Calculated properties

IrPtSi (F-43m) / r2SCAN meta-GGA / shortest Ir–Si distance: 2.44 Å / shortest Pt–Si distance: 2.44 Å